Simulation summary

Crystal	System	Method	Remark	Result
the reaction MoO2Cl2* → MoO2Cl* + Cl* on Mo(110) precovered with 10.7 H per nm²	1.12 nm² cell	optB88-vdW//rev-vdW-DF2	the same calculation in rev-vdW-DF2 missed its lab check on clean surfaces' barriers	ETS relative to the gas-phase reactant -3.48 eV; coverage-induced shift of the transition-state energy from its clean-surface value, both relative to the gas phase 1.00 eV
gas-phase reaction B(OH)3 → B(OH)2 + OH	-	ωB97M-V//PBE0-D3(BJ)	not checked against measurements	bond strength as the dissociation enthalpy at T = 298 K 617.7 kJ mol⁻¹; ΔG_rxn at 298 K and 1 bar 568 kJ mol⁻¹; ΔG_rxn at 500 K and 1 bar 534 kJ mol⁻¹; ΔG_rxn at 700 K and 1 bar 500 kJ mol⁻¹